Calculated properties

According to transition-state theory on HSE06-D3(BJ)//r²SCAN+rVV10, the reaction O-H* + SiH3(NEt2) → O-SiH3* + HNEt2 (first ligand exchange) on α-cristobalite SiO2(101) with 4.9 single silanols per nm² (1.63 nm² cell) (remark: r2SCAN+rVV10 missed its lab check on barriers) has a log10 of the first-order rate constant in s⁻¹ for barrier crossing from the adsorbed state at 100 °C of 6.8, a log10 of the first-order rate constant in s⁻¹ for barrier crossing from the adsorbed state at 200 °C of 7.8, a log10 of the first-order rate constant in s⁻¹ for barrier crossing from the adsorbed state at 300 °C of 8.5 and a log10 of the first-order rate constant in s⁻¹ for barrier crossing from the adsorbed state at 400 °C of 9.0.

According to transition-state theory on r²SCAN+rVV10, the reaction O-H* + VCl4 → O-VCl3* + HCl (first ligand exchange) on OH-terminated α-Al2O3(0001) with a bridging-OH coverage of 15.3 per nm² (periodic surface cell, 1.37 nm²) (remark: this method missed its lab check on barriers; other bonds change too) has a log₁₀ of the first-order rate constant for reaction from the adsorbed state, in s⁻¹, at 100 °C of -1.7, a log₁₀ of the first-order rate constant for reaction from the adsorbed state, in s⁻¹, at 200 °C of 1.4, a log₁₀ of the first-order rate constant for reaction from the adsorbed state, in s⁻¹, at 300 °C of 3.4 and a log₁₀ of the first-order rate constant for reaction from the adsorbed state, in s⁻¹, at 400 °C of 4.9.

According to transition-state theory on RPBE//r²SCAN+rVV10, the etch step (*N)2(*NH)Si(CH3) + HF(g) + H2O(g) → (*N)2SiF(CH3)···*NH2 + H2O(g) (HF adding across the Si-N back bond (to *NH), with H2O as the proton's relay) on (0001) surface of β-Si3N4 terminated by NH2 (6.0 nm⁻²) and NH (6.0 nm⁻²) (supercell cross-section 1.50 nm²) (remark: r2SCAN+rVV10 missed its lab check on barriers; a proton is already shared or passed in the adsorbed state; the products lie above the transition state) has a base-10 logarithm of the first-order rate constant in s⁻¹ for reaction of the adsorbed reactant at 25 °C of -16.5, a base-10 logarithm of the first-order rate constant in s⁻¹ for reaction of the adsorbed reactant at 250 °C of -4.4 and a base-10 logarithm of the first-order rate constant in s⁻¹ for reaction of the adsorbed reactant at 600 °C of 2.0.

At the transition-state theory on RPBE//r²SCAN+rVV10 level, the reaction SiHCl2* → SiHCl* + Cl* (decomposition of an adsorbed fragment; the group's Cl moves to a surface Ge atom that is three or more bonds from its site, and its Si atom bonds to a surface Ge atom that is two bonds from its site) at the two atoms of one dimer (Ge-SiHCl2 and Ge-H) on (001)-(2×1) surface of Ge, clean away from the reaction site (periodic surface cell, 2.56 nm²) (remark: r2SCAN+rVV10 missed its lab check on barriers; a state with two lone dangling bonds may have a lower, spin-polarized form; the reference surface relaxed to a lower form) shows a log10 k (k in s⁻¹) at 300 °C of 2.5, a log10 k (k in s⁻¹) at 400 °C of 4.0 and a log10 k (k in s⁻¹) at 500 °C of 5.2.